We ran r²SCAN+rVV10 on the band of the bend of OH bonded to three Mo (the higher in wavenumber of 2 such; one mode per cell) at the reacting site before the step OH* → O* + H* (earlier: OH is adsorbed alone) on pristine Mo(110) (supercell cross-section 1.1 nm²) (remark: such values missed their lab check in r2SCAN+rVV10) and found that its harmonic wavenumber is 599 cm-1 and its harmonic wavenumber with D in place of H is 457 cm-1. We ran r²SCAN on monoclinic P21/c ZrO2 with 6.25% cation-site Lu doping and 1.56% of O sites vacant for charge compensation (polar-phase (001) in-plane lattice, ε∥ = -2%, this phase in its lowest-energy epitaxial orientation, single quasirandom Zr30Lu2O63 supercell) (remark: not checked against measurements) and found that its energy relative to the polar Pca21 film is -33.5 meV per formula unit.